Computed values

Formula  Case  Method  Remark  Result
the reaction CH2C(O)CC(CH)O* → CH2C(O)CCO* + CH* on Ir(211) precovered with 3.7 O per nm²  1.09 nm² cell  harmonic transition-state theory on RPBE//rev-vdW-DF2  -  log₁₀ of the forward rate constant k_f (s⁻¹) at 200 °C 2.5; log₁₀ of the forward rate constant k_f (s⁻¹) at 300 °C 4.7; log₁₀ of the forward rate constant k_f (s⁻¹) at 400 °C 6.2; log10 of the reverse rate constant in s⁻¹ at 300 °C, per site at unit coverages -0.9
reaction Ti(CH3)2Cp2* → Ti(CH3)Cp2* + CH3* on Si-terminated C54-TiSi2(111) precovered with 7.7 CH3 per nm²  slab cell with a surface area of 1.82 nm²  harmonic transition-state theory on RPBE//rev-vdW-DF2  the surface itself rearranges; may be too fast, as any rise to the separated fragments isn't counted; the reactant is unbound in this method, so this means little  log₁₀ of the forward rate constant k_f (s⁻¹) at 200 °C -5.0; log₁₀ of the forward rate constant k_f (s⁻¹) at 300 °C -2.0; log₁₀ of the forward rate constant k_f (s⁻¹) at 400 °C 0.1
the reaction Rh(CH2CHCH2)(CO)2* + O* → Rh(CH2CHCH)(CO)2* + OH* on Rh(211) precovered with 7.5 O per nm²  1.07 nm² cell  harmonic transition-state theory on RPBE//rev-vdW-DF2  the layer rearranges into a higher form than its reference, and a lower one may exist; may be too fast, as any rise to the separated fragments isn't counted  base-10 logarithm of the per-site forward rate constant in s⁻¹ at 200 °C and unit coverages 2.9; base-10 logarithm of the per-site forward rate constant in s⁻¹ at 300 °C and unit coverages 4.6; base-10 logarithm of the per-site forward rate constant in s⁻¹ at 400 °C and unit coverages 5.8
*HCOOH → *HCOO + *H on CH2CHCH2*-precovered Mo(321), 2.7 CH2CHCH2* nm⁻²  slab cell with a surface area of 1.11 nm²  harmonic transition-state theory on RPBE//rev-vdW-DF2  -  log₁₀ of the forward rate constant k_f (s⁻¹) at 200 °C 11.4; log₁₀ of the forward rate constant k_f (s⁻¹) at 300 °C 11.7; log₁₀ of the forward rate constant k_f (s⁻¹) at 400 °C 11.9; log10 of the reverse rate constant in s⁻¹ at 300 °C, per site at unit coverages -1.7
the reaction AlH3(N(CH3)3)* → AlH2(N(CH3)3)* + H* on Al-terminated NiAl(100)  -  harmonic transition-state theory on optB88-vdW//rev-vdW-DF2  the same calculation in rev-vdW-DF2 missed its lab check on barriers  log₁₀ of the forward rate constant k_f (s⁻¹) at 200 °C 8.3; log₁₀ of the forward rate constant k_f (s⁻¹) at 300 °C 9.2; log₁₀ of the forward rate constant k_f (s⁻¹) at 400 °C 9.8; log10 of the reverse rate constant in s⁻¹ at 300 °C, per site at unit coverages 8.9; log10 of the reactive sticking probability at 300 °C 0.0
Al(acac)(CH3)* = Al(CH3)* + acac* on Ni2Al3(10-11) (Al-terminated)  acac: acetylacetonate  harmonic transition-state theory on r2SCAN+rVV10//rev-vdW-DF2  the same calculation in rev-vdW-DF2 missed its lab check on barriers; the barrier may be too low, as DFT didn't follow the whole path; DFT didn't follow the whole path  log₁₀ of the forward rate constant k_f (s⁻¹) at 200 °C 2.0; log₁₀ of the forward rate constant k_f (s⁻¹) at 300 °C 4.1; log₁₀ of the forward rate constant k_f (s⁻¹) at 400 °C 5.5; log10 of the reverse rate constant in s⁻¹ at 300 °C, per site at unit coverages 5.0
the reaction CF* → C* + F* on Ru(0001) precovered with 5.9 I per nm²  1.02 nm² cell  harmonic transition-state theory on rev-vdW-DF2  this method missed its lab check on clean surfaces' barriers  log₁₀ of the forward rate constant k_f (s⁻¹) at 200 °C 1.6; log₁₀ of the forward rate constant k_f (s⁻¹) at 300 °C 3.6; log₁₀ of the forward rate constant k_f (s⁻¹) at 400 °C 5.0; log10 of the reverse rate constant in s⁻¹ at 300 °C, per site at unit coverages 1.7
reaction AlCpCl* → AlCl* + (Cp)* on Al-terminated D023-ZrAl3(110)  -  harmonic transition-state theory on r2SCAN+rVV10//rev-vdW-DF2  the same calculation in rev-vdW-DF2 missed its lab check on barriers  log₁₀ of the forward rate constant k_f (s⁻¹) at 200 °C 8.9; log₁₀ of the forward rate constant k_f (s⁻¹) at 300 °C 9.5; log₁₀ of the forward rate constant k_f (s⁻¹) at 400 °C 9.9; log10 of the reverse rate constant in s⁻¹ at 300 °C, per site at unit coverages 10.7